Simulation summary

With vdW-DF-cx, we obtain for the Cl_S defect (next to 2 Hf and 1 V) in VZrHf₂S₈ (P2/m) (1 of 16 replaced) (remark: doubtful: it includes the strain energy of another functional's geometry) a substitution energy of -0.85 eV.

With MACE-MPA-0 (machine-learned potential), we obtain for the Ru_Pd defect in B2 InPd (1 of 16 replaced) a substitution energy of 0.98 eV.

Calculations on the Si_Nb defect in B1 niobium carbide (1 of 16 replaced) with PBEsol yield a substitution energy of 3.48 eV.

With HSE06, we obtain for the Li_Cu defect in Al₆Cu₂Ru (P3̄m1) (1 of 8 replaced) a substitution energy of 1.02 eV.

Calculations on the Pt_Ir defect (9-fold site) in Sn₇Ir₅ (I4mm) (1 of 15 replaced) with LDA (remark: doubtful: it includes the strain energy of another functional's geometry) yield a substitution energy of -0.36 eV.

Calculations on the Nb_Pd defect in PdTiGe (P31m) (1 of 9 replaced) with r²SCAN+SOC (remark: doubtful: it includes the strain energy of another functional's geometry) yield a substitution energy of 0.33 eV.

Calculations on Pd substituting for B (site 2 of 4) in B3Si (Imma) (1 in 24) with HSE06 (remark: doubtful: it includes the strain energy of another functional's geometry) yield a substitution energy of 4.30 eV.

Calculations on the La_Sc defect in Au₂IrSc (P4/mmm) (1 of 8 replaced) with PET-OMat-S (machine-learned potential) yield a substitution energy of 0.90 eV.

With PBEsol, we obtain for the Li_Bi defect in rhombohedral bismuth ferrite (R3c) (1 of 8 replaced) a substitution energy of -0.68 eV.

Calculations on the As_N defect (next to 2 Mg and 4 Zr) in Zr₃MgN₄ (I4/mmm) (1 of 20 replaced) with PBEsol yield a substitution energy of 4.46 eV.

With r2SCAN, we obtain for the Sr_Ba defect (6-fold site) in Ba₂Ca₂PBiO (I4mm) (1 of 10 replaced) a substitution energy of -0.01 eV.

With PET-OMat-S (machine-learned potential), we obtain for the Zn_Co defect in Co₄IrTa (F4̄3m) (1 of 16 replaced) a substitution energy of 0.07 eV.

Calculations on P substituting for O (2-fold site) in SrV3O7 (Pmmn) (1 in 28) with HSE06 yield a substitution energy of 5.62 eV.

With rMS-RPBEl, we obtain for the Si_Al defect in Al₃PdHf₂ (P6₃/mmc) (1 of 18 replaced) (remark: doubtful: it includes the strain energy of another functional's geometry) a substitution energy of -0.16 eV.

With PBEsol, we obtain for the Ni_Si defect in Al₃Fe₂Si (Fd3̄m) (1 of 4 replaced) a substitution energy of 1.22 eV.

With HSE06, we obtain for Al substituting for Ti in delta′-Ti2N (I41/amd) (1 in 20) a substitution energy of 1.73 eV.